* hexagonal Li3P(0001) with a rock-salt LiI(100) overlayer, fit 3: r²SCAN+rVV10 with HSE06 band edges valence offset (film less substrate) -2.56 eV, conduction offset (film less substrate) 1.11 eV
* YCu2Si2 [I4/mmm], (1 0 3) facet: DFT-r2SCAN surface energy 1.42 J/m2
* P-6m2 NbN(10-11) on R-3 Pd20Te7(01-12): r²SCAN+rVV10 work of separation 3.33 J/m², shortest distance across 2.18 Å, contact potential -1.17 eV
* ZnS/ZnS0.5Se0.5 on ZnS(001): HSE06 + SOC electron barrier from the first layer into the second -0.106 eV, hole barrier from the first layer into the second -0.518 eV, calculated first layer's gap 3.39 eV, calculated second layer's gap 2.76 eV
* tetragonal ThOS(001) covered by hexagonal CuScO2(11-20): r²SCAN+rVV10 work of separation 0.766 J/m², shortest distance across 2.49 Å, interface dipole -1.28 eV
* cubic Si(100) covered by rhombohedral GeSb2Te4(0001), fit 4: r²SCAN+rVV10 work of separation 1.09 J/m², shortest distance across 2.50 Å, interface dipole 0.607 eV
* L12 ThRh3(111) covered by trigonal HfTe2(0001): r²SCAN+rVV10 work of separation 1.46 J/m², shortest distance across 2.67 Å, contact potential 0.839 eV
* trigonal BaMg2As2(0001) with a rhombohedral CaPtF6(01-12) overlayer: r²SCAN+rVV10 with HSE06 band edges valence offset (film less substrate) -3.56 eV, conduction offset (film less substrate) -0.491 eV
* cubic Fe(100) covered by fcc Pt(100), fit 3: r²SCAN+rVV10 work of separation 6.27 J/m², shortest distance across 2.57 Å, contact potential 1.95 eV
* P63/mmc MoTe2(0001) on Pnnm RuP2(001): r²SCAN+rVV10 with HSE06 band edges valence offset (film less substrate) -0.0789 eV, conduction offset (film less substrate) 0.0837 eV
* Ge/Si on Si0.125Ge0.875(001): HSE06 + SOC electron barrier from the first layer into the second -0.748 eV, hole barrier from the first layer into the second 0.588 eV, calculated first layer's gap 0.707 eV, calculated second layer's gap 0.548 eV; vs observed: the interface of Si with Ge: conduction band offset 0.222 eV (in size, 298 K, n-Ge on p-Si heterojunction, capacitance-voltage), valence band offset 0.22 eV (Ge's edge is the higher, (100) face, pseudomorphic, strained Si on Ge substrate, X-ray photoelectron spectroscopy)
* Pm-3m ScAl3(100) on F-43m AlAs(100), fit 2: r²SCAN+rVV10 with HSE06 band edges (remark: this method failed a lab check: a barrier's change between two metals on one substrate) electron barrier 1.13 eV, hole barrier 0.852 eV
* cubic Mg2Ge(111) covered by cubic BaO(100): r²SCAN+rVV10 work of separation 0.994 J/m², shortest distance across 2.00 Å, interface dipole -2.24 eV
* orthorhombic Sr2Sn(101) with a hexagonal MoS2(0001) overlayer: r²SCAN+rVV10 with HSE06 band edges valence offset (film less substrate) -0.709 eV, conduction offset (film less substrate) 0.209 eV
* fcc Al(110) contact on cubic GaP(110): r²SCAN+rVV10 with HSE06 band edges (remark: this method failed a lab check: a barrier's change between two metals on one substrate) electron barrier 1.44 eV, hole barrier 0.777 eV; vs observed: Al on GaP: Schottky barrier for electrons 1.07 eV (300 K, n-type), Schottky barrier for holes 1.17 eV (interface Fermi level above valence band maximum)
* R-3m Cs2O(0001) on P-6m2 GaSe(0001): r²SCAN+rVV10 work of separation 0.295 J/m², shortest distance across 3.63 Å, interface dipole -2.32 eV
* Cs2GeO2Se [Pbcm]: DFT-HSE06 calculated least direct gap 3.28 eV, calculated band gap with spin-orbit coupling 3.25 eV
* R-3c AlF3(10-14) on Fm-3m Tl2PtCl6(110): r²SCAN+rVV10 with HSE06 band edges valence offset (film less substrate) -4.79 eV, conduction offset (film less substrate) 3.40 eV
* hexagonal Ni3N(10-11) contact on cubic PbS(110): r²SCAN+rVV10 with HSE06 band edges (remark: this method failed a lab check: a barrier's change between two metals on one substrate) hole barrier 0.478 eV
* tetragonal CaMoO4(112) covered by orthorhombic TiP2S6(110): r²SCAN+rVV10 work of separation 0.334 J/m², shortest distance across 1.86 Å, interface dipole 0.365 eV
* cubic Ge(110) covered by zircon-type TaBO4(100): r²SCAN+rVV10 work of separation 1.30 J/m², shortest distance across 1.90 Å, interface dipole 0.372 eV
* cubic ZnSe(110) covered by rutile RuO2(100): r²SCAN+rVV10 (remark: this method failed a lab check: work of separation) work of separation 0.773 J/m²
* Al2O3 covered by TaZr: r²SCAN with HSE06 band edges (remark: a learned potential made the glass; doubtful) hole barrier 4.67 eV
* trigonal GaPO4(10-10) with a rhombohedral Ga2O3(01-12) overlayer, fit 2: r²SCAN+rVV10 with HSE06 band edges valence offset (film less substrate) 2.60 eV, conduction offset (film less substrate) 0.520 eV